According to PBEsol on HSE06 geometries, C on the O site in rutile tin dioxide (P42/mnm) (charge -1, spin 1/2, about C2v symmetry, nucleus: Sn with 6 O at 2.03 to 2.07 Å, 4.85 Å from the atom with the most spin, mean of 4 alike) (remark: rough, as it's sensitive to the k-mesh; the isotropic part lacks core polarization) has an isotropic ¹¹⁹Sn hyperfine coupling constant A_iso of -39.0 MHz and a ¹¹⁹Sn dipolar hyperfine coupling T (A∥ = a_iso + 2T) of -1.84 MHz.